[SCAN] trigonal TiSiC₂ (P3m1): directionally averaged hole effective mass (harmonic mean) = 0.664 mₑ
[LAK] orthorhombic HfP₂S₆ (Fdd2): directionally averaged hole effective mass (harmonic mean) = 1.671 mₑ
[optB88-vdW] GeCdZn2O4 (Pm) (remark: doubtful): directionally averaged hole effective mass (harmonic mean) = 1.783 mₑ
[r²SCAN] LaYGeI₂, two-dimensional crystal, +1.5% equibiaxial in-plane strain: directionally averaged hole effective mass (harmonic mean) = 0.558 mₑ, strain-induced change in total energy = 3.670 meV per atom, mean normal membrane stress (tension positive) = 1.188 N/m
[PBEsol+U] TaNbAs2O10 (Pm): directionally averaged hole effective mass (harmonic mean) = 1.709 mₑ
[MS2] M'-type yttrium tantalate: directionally averaged hole effective mass (harmonic mean) = 2.091 mₑ
[LAK] trigonal AlNO₄ (P3₁21) (remark: doubtful): directionally averaged hole effective mass (harmonic mean) = 7.235 mₑ
[PBE] monoclinic Ca₂Mg₄PBi₃ (Cm): directionally averaged hole effective mass (harmonic mean) = 0.140 mₑ
[PBE] KLaZr2O6 (Pmma), +0.75% biaxial strain in the (001) plane (remark: doubtful): directionally averaged hole effective mass (harmonic mean) = 2.406 mₑ
[PBE+D3(BJ)] orthorhombic Zn₅Se₃Te₂ (Imm2), [001] axis strained uniaxially by -1%: directionally averaged hole effective mass (harmonic mean) = 0.401 mₑ, strain-induced change in total energy = -0.605 meV per atom, axial stress under uniaxial loading (tensile positive) = -0.470 GPa
[LDA] monoclinic Sc₂Al₃B₃N₈ (Pm): directionally averaged hole effective mass (harmonic mean) = 1.358 mₑ
[LDA] monoclinic arsenic telluride (C2/m), [100] axis strained uniaxially by +1.6% (remark: doubtful: the gap is so narrow that the bands may be inverted): directionally averaged hole effective mass (harmonic mean) = 0.118 mₑ; vs lab value: unstrained As2Te3 (C2/m): hole mass = 0.5 m_e
[PBEsol] MoSSe, two-dimensional crystal: directionally averaged hole effective mass (harmonic mean) = 0.621 mₑ
[WC] rhombohedral Cd₂Zn₃S₅ (R3m), -3% (11-20) biaxial strain: directionally averaged hole effective mass (harmonic mean) = 0.452 mₑ, strain-induced change in total energy = 12.35 meV per atom, average in-plane normal stress (+ tensile, − compressive) = -2.945 GPa
[PBEsol] rhombohedral AgCuCl₂ (R3m): directionally averaged hole effective mass (harmonic mean) = 0.940 mₑ, elastic stiffness constant C11 = 45.55 GPa, elastic stiffness constant C12 = 39.56 GPa, elastic stiffness constant C13 = 47.74 GPa, elastic stiffness constant C33 = 82.50 GPa
[PBE] monoclinic WMoO₆ (P2₁): directionally averaged hole effective mass (harmonic mean) = 1.683 mₑ
[LDA] W4S5Se3 (Pm), +1% biaxial strain in the (001) plane: directionally averaged hole effective mass (harmonic mean) = 0.716 mₑ
[PBE+D3(BJ)] monoclinic W₂Mo₂S₃Te₅ (Pm), +1.5% strain along the [100] axis, no transverse cell relaxation: directionally averaged hole effective mass (harmonic mean) = 1.854 mₑ, strain-induced change in total energy = 2.224 meV per atom, axial stress under uniaxial loading (tensile positive) = 2.327 GPa
[r2SCAN+D3(BJ)] hexagonal InGaSe₂ (P-6m2), (0001)-plane biaxial strain: +1.6%, cell clamped out of plane: directionally averaged hole effective mass (harmonic mean) = 0.279 mₑ, strain-induced change in total energy = 4.239 meV per atom, average in-plane normal stress (+ tensile, − compressive) = 1.588 GPa
[PBEsol] CdZnSc4O8 (F-43m), +3% shear strain between [110] and [001]: directionally averaged hole effective mass (harmonic mean) = 0.956 mₑ, strain-induced change in total energy = 2.743 meV per atom, shear component of the stress tensor = 2.376 GPa
[PBEsol] Ga₂Te₂ClI, two-dimensional crystal, +0.75% equibiaxial in-plane strain: directionally averaged hole effective mass (harmonic mean) = 0.365 mₑ, strain-induced change in total energy = 0.367 meV per atom, mean normal membrane stress (tension positive) = 0.339 N/m
[PBE] orthorhombic sodium tellurite (Pma2), [100] axis strained uniaxially by -0.75%: directionally averaged hole effective mass (harmonic mean) = 1.808 mₑ
[rev-vdW-DF2] monoclinic indium monosulfide (C2/m), -1% (001) biaxial strain: directionally averaged hole effective mass (harmonic mean) = 0.320 mₑ
[revPBE] trigonal InGaN₂ (P3m1), +1% strain along the [0001] axis, no transverse cell relaxation (remark: doubtful: the gap is so narrow that the bands may be inverted): directionally averaged hole effective mass (harmonic mean) = 0.152 mₑ